When Cs2GeClBr3 [#71] is calculated with vdW-DF-C09, the harmonic average of the effective mass of holes over crystal directions is 0.217 mₑ.
When Ga2Al5Sb7 [#160] is calculated with r2SCAN+rVV10, the harmonic average of the effective mass of holes over crystal directions is 0.160 mₑ.
When MgZnO2 [I-42d] (+1.5% biaxial strain in the (001) plane, other dimensions held) is calculated with LAK, the harmonic average of the effective mass of holes over crystal directions is 1.149 mₑ.
When MgHgTe2 [#31] (-1.5% [010] uniaxial strain) is calculated with rSCAN, the harmonic average of the effective mass of holes over crystal directions is 0.415 mₑ, the strain energy is 0.960 meV per atom and the uniaxial stress (tension positive) is -0.585 GPa.
We ran r2SCAN+D3(BJ) on Bi4SeSTe4 [#12] (C2/m atomic arrangement with 100% mixed pairs) and found that its harmonic average of the effective mass of holes over crystal directions is 0.219 mₑ and its total-energy difference E − E(ordered Pm) is 0.133 meV per atom.
When Al2TeO6 [#162] (biaxially strained by +3% in the (11-20) plane) is calculated with SCAN (remark: doubtful), the harmonic average of the effective mass of holes over crystal directions is 0.913 mₑ.
When In3ScO6 [#148] ([11-20]–[0001] shear strain: +5.4%) is calculated with TPSS, the harmonic average of the effective mass of holes over crystal directions is 2.220 mₑ.
We ran DFT (PBEsol) on Mg3Zn3S4Se2 [P3m1] (+1% uniaxial strain along [1-100]) and found that its harmonic average of the effective mass of holes over crystal directions is 0.449 mₑ, its strain energy is 0.408 meV per atom and its uniaxial stress (tension positive) is 0.644 GPa.
We ran DFT (PBEsol) on GaAlP2 [P-4m2] (at 2 GPa) and found that its harmonic average of the effective mass of holes over crystal directions is 0.290 mₑ.
We ran r2SCAN meta-GGA on Ga4Al3P4As3 [#44] and found that its harmonic average of the effective mass of holes over crystal directions is 0.283 mₑ, its G_VRH is 51.02 GPa, its isotropic Young's modulus in the Voigt–Reuss–Hill (VRH) scheme is 126.8 GPa, its ν (Hill average) is 0.243 and its Vickers hardness predicted by an empirical model is 7.705 GPa.
We ran r2SCAN+D3(BJ) on scandium oxide chloride (ScOCl) [#59] and found that its harmonic average of the effective mass of holes over crystal directions is 0.921 mₑ, its G_VRH is 27.93 GPa, its isotropic Young's modulus in the Voigt–Reuss–Hill (VRH) scheme is 68.31 GPa and its ν (Hill average) is 0.223.
When Ga5Al3Se5S3 [#156] (pressure: 6 GPa) is calculated with r2SCAN+D3(BJ), the harmonic average of the effective mass of holes over crystal directions is 0.428 mₑ.
When Pb4CdS5 [#139] is calculated with DFT (PBEsol), the harmonic average of the effective mass of holes over crystal directions is 0.199 mₑ and the median energy of optical excitations is 2.900 eV.
When PbZn2SeTe2 [#156] is calculated with DFT (PBEsol), the harmonic average of the effective mass of holes over crystal directions is 0.355 mₑ.
We ran DFT (PBEsol) on CsRbLa2O4 [P-6m2] (-3% uniaxial strain along [1-100]) (remark: doubtful) and found that its harmonic average of the effective mass of holes over crystal directions is 1.527 mₑ.
When C2H12N12O4 [#15] (pressure: 4 GPa) is calculated with r2SCAN+D4 (remark: doubtful), the harmonic average of the effective mass of holes over crystal directions is 8.075 mₑ.
When Na9AsTe3 [Pm-3m] is calculated with HSE06 hybrid DFT (remark: doubtful), the harmonic average of the effective mass of holes over crystal directions is 0.990 mₑ.
We ran revTPSS on K2NiF4-type Ca2GeO4 [I4/mmm] and found that its harmonic average of the effective mass of holes over crystal directions is 1.244 mₑ.
When monoclinic aluminium niobate [#12] (+1.5% strain along [010], no Poisson relaxation) is calculated with r2SCAN meta-GGA (remark: doubtful), the harmonic average of the effective mass of holes over crystal directions is 3.080 mₑ.
When C10CdMn2O10 [P-1] is calculated with rVV10, the harmonic average of the effective mass of holes over crystal directions is 3.669 mₑ, the G_VRH is 6.23 GPa, the isotropic Young's modulus in the Voigt–Reuss–Hill (VRH) scheme is 16.05 GPa and the ν (Hill average) is 0.287.
When BaSr3O3 [Imm2] is calculated with PBEsol+D3, the harmonic average of the effective mass of holes over crystal directions is 0.554 mₑ.
We ran rev-vdW-DF2 on KLiSn4Cl10 [I422] and found that its harmonic average of the effective mass of holes over crystal directions is 1.258 mₑ.
When ScB2N3 [#176] is calculated with rVV10, the harmonic average of the effective mass of holes over crystal directions is 1.186 mₑ.
When carbon diselenide (CSe2) [#136] (pressure: 1 GPa) is calculated with HSE06+D3 (remark: doubtful), the harmonic average of the effective mass of holes over crystal directions is 0.731 mₑ.